Calculated properties

* Sc2VTe5 (C2/m): r2SCAN+rVV10 density 5.70 g/cm³, energy above competing phases 83 meV/atom, cohesive energy 4.26 eV/atom, states at Fermi level 0.39 per eV per atom
* PtC (P312): r2SCAN+rVV10 volume 12.3 Å³/atom
* rock-salt iron monohydride, (100) face: DFT (r2SCAN) work function 4.09 eV
* CoGa2O5 (C2/m, monoclinic): r2SCAN+U density 5.79 g/cm³, energy above competing phases 49 meV/atom
* Nb2Fe (P4/mmm): DFT (r2SCAN) density 8.42 g/cm³, energy above competing phases 88 meV/atom, cohesive energy 5.78 eV/atom, states at Fermi level 0.69 per eV per atom
* InGe14Sb (F-43m): DFT (r2SCAN) net moment 0.00 μB/atom
* CoSn (P63/mmc, hexagonal): DFT (r2SCAN) energy of formation 0.09 eV/atom; vs measured: CoSn (P6/mmm): formation enthalpy -7 kcal/mol (298 K)
* FeTiO3 (iron(II) titanate) (P-1, triclinic): r2SCAN+U energy of formation -2.59 eV/atom; vs measured: FeTiO3 (trigonal, R-3): formation enthalpy -1237.6 kJ/mol, or -2.5654 eV/atom (298 K)
* MgTi5Cr6Ge6 (Amm2, orthorhombic), (110) face: DFT (r2SCAN) surface energy 1.75 J/m2
* Ca4SnO5 (P-3m1, trigonal): DFT (r2SCAN) net moment 0.00 μB/atom
* AuWSe3 (P-1, triclinic): r2SCAN+rVV10 energy of formation -0.36 eV/atom
* TaSn (P6/mmm): DFT (r2SCAN) volume 23.0 Å³/atom
* ZnSi3P2 (C2, monoclinic): LAK density 2.96 g/cm³, energy above competing phases 20 meV/atom
* TiVN2 (I41/amd, tetragonal): DFT (r2SCAN) shear modulus 184 GPa, Young's modulus 452 GPa
* YSc2N3 (P-3m1, trigonal): hybrid DFT (HSE06) volume 12.4 Å³/atom
* Na3MgTaO5 (P-1): hybrid DFT (HSE06) calculated least direct gap 6.10 eV, calculated band gap with spin-orbit coupling 5.97 eV